DFT results

When Mn₂Hf₂N (#65) (on the lattice of Hf2Ti2N) is calculated with HSE06, the average DOS within approximately ±0.2 eV of the Fermi level is 0.414 states/eV per atom, the spin polarization near the Fermi level is 0.55 % and the largest on-site spin moment is 3.879 Bohr magnetons. When Ni₅Pt₂Co (#139) is calculated with PBEsol, the average DOS within approximately ±0.2 eV of the Fermi level is 1.381 states/eV per atom, the spin polarization near the Fermi level is -67.60 % and the largest on-site spin moment is 1.861 Bohr magnetons. We ran PBEsol on In₃BSb₄ (#166) (at 6 GPa) and found that its average DOS within approximately ±0.2 eV of the Fermi level is 0.489 states/eV per atom. We ran WC on Zr₆O₂N (#162) (on the lattice of Zr6C2N) and found that its average DOS within approximately ±0.2 eV of the Fermi level is 0.576 states/eV per atom.